r2SCAN+rVV10 gives C16H4Cl4N4 [No. 2] (+1% biaxial strain in the (001) plane) a calculated minimum direct energy gap of 1.739 eV.
PET-OMAD-S+D3(BJ) (machine-learned potential) predicts that strontium orthovanadate [No. 5] (+1.6% biaxial strain in the (001) plane, other dimensions held) has an elastic strain energy of 3.740 meV per atom and a mean biaxial stress (tension positive) of 2.695 GPa.
DFT-HSE06 predicts that Fe7Pt [No. 139] has a net magnetic moment μ of 2.57 μB/atom.
DFT-r2SCAN gives Ca3Mn2O7 [I4/mmm] (remark: not the ground state) a formation energy from the elements of -2.71 eV per atom.
WC gives Zr2AuIn3 [No. 166] a formation energy from the elements of -0.29 eV per atom.
DFT-HSE06 gives Ca2PtNiO6 [R-3] a calculated minimum direct energy gap of 1.327 eV.
DFT-PBEsol gives IrCr2SbO8 [Cmmm] (-0.75% uniaxial strain along [001]) a net magnetic moment μ of 0.33 μB/atom.
r2SCAN+rVV10 gives LaYP2 [No. 166] a calculated band gap Eg of 0.00 eV.
DFT-r2SCAN predicts that Mg4Sn3 [No. 71] (+3.6% shear strain between [100] and [010]) has a N(E) within ~0.2 eV of EF of 0.371 states/eV per atom, an elastic strain energy of 1.244 meV per atom and a τ of 0.447 GPa.
DFT-HSE06 gives Cu4ZnCdSi2S4Se4 [P1] (+1% uniaxial strain along [010], other dimensions held) a calculated band gap Eg of 1.95 eV.
DFT (LDA) predicts that HfNb2In [No. 123] has a formation energy from the elements of -0.08 eV per atom.
vdW-DF gives Sn3S2Se2Te2 [No. 156] a N(E) within ~0.2 eV of EF of 0.243 states/eV per atom.
TM gives WAu5 [No. 65] a formation energy from the elements of 0.38 eV per atom.
DFT-PBEsol predicts that Sr2Ni6Sn [No. 12] (+0.5% uniaxial strain along [100]) has a N(E) within ~0.2 eV of EF of 0.876 states/eV per atom, an elastic strain energy of 0.115 meV per atom and a uniaxial stress σ (positive in tension) of 0.345 GPa.
DFT-r2SCAN gives lutetium tribromide [No. 176] a calculated minimum direct energy gap of 3.866 eV.
DFT-r2SCAN gives Cd3CaO4 [No. 65] (+1% biaxial strain in the (001) plane) a calculated band gap Eg of 0.73 eV.
BLYP predicts that ordered Sn0.5Ge1.5Pb3 [No. 119] has a N(E) within ~0.2 eV of EF of 0.214 states/eV per atom.
DFT-r2SCAN predicts that TiSiC2 [No. 186] has a calculated minimum direct energy gap of 1.293 eV.
r2SCAN-L predicts that Fe2Pd6Au [No. 69] (spins ferromagnetic) (remark: doubtful: it includes the strain energy of another functional's geometry) has a formation energy from the elements of -0.05 eV per atom.
DFT-PBEsol gives ZrTa5Si4 [P4/m] a N(E) within ~0.2 eV of EF of 0.513 states/eV per atom.
DFT-PBEsol gives NbFeAs [No. 189] (remark: not the ground state) a cell volume per atom of 13.7 A^3/atom.
PET-MAD-S 1.6 (machine-learned potential) gives CaSr3Pd [No. 107] (on the lattice of BaSr3Pd) an elastic stiffness coefficient c44 of 8.21 GPa, a ν_VRH of 0.279, a polycrystalline longitudinal sound velocity of 3.179 km s⁻¹, an isotropic aggregate VS of 1.761 km s⁻¹ and a θD from the mean sound velocity of 161.8 K.
TASK predicts that cubic nitrogen(IV) oxide [No. 204] (remark: doubtful) has a me* of 7.76 m0.
RPA@r2SCAN gives BiTeF [P3m1] a formation energy from the elements of -1.14 eV per atom.